First-principles data

We ran r2SCAN meta-GGA on O solute at the (10$\bar{1}$1)[1$\bar{2}$10] symmetrical tilt grain boundary in hcp Ru (Γ = 1/0.66 atoms/nm²) (remark: not checked against measurements) and found that its bulk-to-free-surface segregation energy of an interstitial solute in Ru, solute left as cleaved (negative ⇒ segregation favoured) is -4.00 eV.